First-principles data

transition-state theory on r2SCAN+rVV10 (no better than guessing on published processes) gives the initial uptake of Mo(CO)6 after the inhibitor butyl(dimethylamino)dimethylsilane (100 Pa; a full layer wherever it stays) on bare W(110) surface versus an amorphous Si3N4 surface with 4.3 NH2 per nm² and 4.3 NH per nm² (P_prec = 10 Pa) (remark: this method missed its lab check on sticking probabilities; first steps on ideal surfaces, not a film's selectivity; one patch of a glass that a learned potential made; the slab has a lower form; this approach missed its lab check on selectivity; uptake on W(110) is rough) a decadic logarithm of the uptake rate ratio r(W(110))/r(Si3N4) at 150 °C of -7.1, a decadic logarithm of the uptake rate ratio r(W(110))/r(Si3N4) at 250 °C of -6.1 and a decadic logarithm of the uptake rate ratio r(W(110))/r(Si3N4) at 350 °C of -5.4.